DFT results

compound & space group & system & functional & remark & result & measured \\
\hline
AlN3Sc2 & C2/m, #12 & - & PET-OMat-S (machine-learned potential) & - & θD from elastic constants 895.7 K & - \\
In4PAs2Sb & Pmm2 & - & PBEsol & - & a-axis lattice constant 4.341 angstrom; b-axis lattice constant 8.717 angstrom; c 6.127 angstrom & - \\
HfS6Sn2 & C2/m, #12 & two-dimensional crystal, 1 monolayer & PBE & - & CBM depth below vacuum 5.84 eV & - \\
Ag2HfWS6 & R3 & neutral Hf-on-Ag antisite (6-fold site), 30-atom cell, from the pure elements & SevenNet-l3i5 (machine-learned potential) & - & E_form -5.01 eV & - \\
Ga5InP6 & Cm, #8 & neutral In(P) (site 1 of 4), 36-atom supercell, referenced to the pure elements & r²SCAN & doubtful: it includes the strain energy of another functional's geometry & E_form 3.52 eV & - \\
ordered HfS0.5Se0.5Te & P3m1, #156 & La(Hf) (site 2 of 4), 1 in every 12 substituted & PBE+D3(BJ) & - & density of states N(E) averaged over approximately EF ± 0.4 eV 0.229 states/eV per atom & - \\
NiSi & - & (001) film, about 8 Å thick, with Al for the outermost Si & PBE & - & work function φ 3.97 eV & - \\
SiGe & Cm & (010) surface, 7.9 Å film, hydrogen-capped & HSEsol & - & calculated direct gap Eg,dir 1.805 eV & - \\
platinum & - & (001) face, 5.9-Å-thick slab & r²SCAN & - & calculated band gap 0.00 eV & bulk Pt (Fm-3m): band gap = 0 eV (a metal, no gap) \\
rock-salt titanium(IV) carbide & Fm-3m, #225 & (001) face, 8.6-Å-thick slab & LDA & - & density of states N(E) averaged over approximately EF ± 0.2 eV 0.182 states/eV per atom & - \\
ordered Hf0.5Zr0.5STe & Pm, #6 & two-dimensional crystal, 1 monolayer & PBE+D3(BJ) & doubtful & density of states N(E) averaged over approximately EF ± 0.2 eV 0.201 states/eV per atom & - \\
Mg2O3Zn & P-3m1, #164 & In(Mg) (site 3 of 3), 1 in every 16 substituted & PET-OMat-S (machine-learned potential) & - & energy of substitution 4.53 eV & - \\